ordered Mg<sub>0.4</sub>Cd<sub>0.6</sub>Se<sub>0.3</sub>S<sub>0.1</sub>Te<sub>0.6</sub> (C2, No. 5)
functional: SevenNet-0 (machine-learned potential)
arithmetic mean of the Voigt and Reuss shear moduli: 11.58 GPa
E<sub>VRH</sub>: 31.55 GPa
maximum phonon frequency at Γ (simulation cell): 275.4 cm⁻¹
ΔH<sub>mix</sub> relative to Mg<sub>2</sub>Cd<sub>3</sub>Se<sub>2</sub>Te<sub>3</sub> (I-4m2) and Mg<sub>2</sub>Cd<sub>3</sub>S<sub>2</sub>Te<sub>3</sub> (I-4m2): -0.468 meV per atom
Poisson's ratio ν<sub>H</sub> in the Hill approximation: 0.363
longitudinal acoustic velocity (polycrystalline average): 3.412 km s⁻¹

ZrNi<sub>6</sub>Si<sub>4</sub> (P-6m2, No. 187)
functional: GGA-PBEsol
arithmetic mean of the Voigt and Reuss shear moduli: 86.90 GPa
E<sub>VRH</sub>: 228.5 GPa
elastic stiffness coefficient c<sub>11</sub>: 307.2 GPa
elastic stiffness coefficient c<sub>12</sub>: 161.5 GPa
elastic stiffness coefficient c<sub>13</sub>: 146.8 GPa
elastic stiffness coefficient c<sub>33</sub>: 328.3 GPa